First-principles data

At the PBEsol level, Pt2Al3 (P-3m1, no. 164) (uniaxial strain ∥ [0001]: +1.2%) (remark: without LO-TO splitting) shows an ω_max(Γ) of 345 cm^-1.
At the rVV10 level, RhNi4 (I4/mmm, no. 139) (remark: without LO-TO splitting) shows an ω_max(Γ) of 267 cm^-1.
According to PET-OMAD-S (machine-learned potential), Li3MoO3Cl3 (R3, no. 146) (remark: without LO-TO splitting) has an ω_max(Γ) of 844 cm^-1.
At the SevenNet-l3i5 (machine-learned potential) level, Ni5Si (C2/m, no. 12) (remark: without LO-TO splitting) shows an ω_max(Γ) of 299 cm^-1.
According to SevenNet-0 (machine-learned potential), Ti5Fe4Rh (P4/mmm) (remark: without LO-TO splitting) has an ω_max(Γ) of 287 cm^-1.
According to LDA, Ag5Pt4Ni (Pmmm) (remark: without LO-TO splitting) has an ω_max(Γ) of 224 cm^-1.
At the PBEsol level, CaLaYCu6 (P6/mmm, no. 191) (remark: without LO-TO splitting) shows an ω_max(Γ) of 233 cm^-1.
According to HSE06+D3(BJ), C16H22Br6F2As2Sn (P-1, no. 2) (remark: without LO-TO splitting) has an ω_max(Γ) of 3238 cm^-1.
At the PBEsol level, In2Ga2AsSb3 (R-3m, no. 166) (remark: without LO-TO splitting) shows an ω_max(Γ) of 129 cm^-1.
According to SevenNet-0 (machine-learned potential), Sc6Sn2S (P-3m1, no. 164) (remark: without LO-TO splitting) has an ω_max(Γ) of 301 cm^-1.
According to GFN1-xTB (tight binding), Ag6Cu (R-3, no. 148) (remark: without LO-TO splitting) has an ω_max(Γ) of 159 cm^-1.
According to PBEsol, Ba3Zn2Ge2 (Immm, no. 71) (remark: without LO-TO splitting) has an ω_max(Γ) of 180 cm^-1.
At the PET-MAD-S 1.6 (machine-learned potential) level, Y2Sc2BiSe3 (Cmmm, no. 65) (remark: without LO-TO splitting) shows an ω_max(Γ) of 219 cm^-1.
According to MACE-MPA-0 (machine-learned potential), CoTi3Cu4 (P4mm, no. 99) (remark: without LO-TO splitting) has an ω_max(Γ) of 283 cm^-1.
According to MACE-MPA-0 (machine-learned potential), Nb2Ti3Mo4 (P-3m1) (remark: without LO-TO splitting) has an ω_max(Γ) of 248 cm^-1.
At the r²SCAN+D3(BJ) level, C10H6O6 (C2/c, no. 15) (pressurized to 6 GPa) (remark: without LO-TO splitting) shows an ω_max(Γ) of 3371 cm^-1.
At the r2SCAN level, TiIrNi2Ge2 (P4mm, no. 99) (remark: without LO-TO splitting) shows an ω_max(Γ) of 302 cm^-1.
At the MACE-MPA-0 (machine-learned potential) level, Hf2AlN (R-3m, no. 166) (remark: without LO-TO splitting) shows an ω_max(Γ) of 388 cm^-1.
At the PET-OMat-S (machine-learned potential) level, KTlMnSnI6 (R3) (remark: without LO-TO splitting) shows an ω_max(Γ) of 117 cm^-1.
At the PET-OMat-S (machine-learned potential) level, Ag2In2S3Te (C2) (remark: without LO-TO splitting) shows an ω_max(Γ) of 284 cm^-1.
At the PBEsol level, AgW3 (Fm-3m, no. 225) (remark: without LO-TO splitting) shows an ω_max(Γ) of 167 cm^-1.
At the MACE-MPA-0 (machine-learned potential) level, CeMnFeGe2 (I-4m2, no. 119) (remark: without LO-TO splitting) shows an ω_max(Γ) of 245 cm^-1.
At the rev-vdW-DF2 level, SbGaCl6 (C2, no. 5) (remark: without LO-TO splitting) shows an ω_max(Γ) of 270 cm^-1.
According to MACE-MPA-0 (machine-learned potential), Cd4MgS3Te2 (Cm, no. 8) (remark: without LO-TO splitting) has an ω_max(Γ) of 301 cm^-1.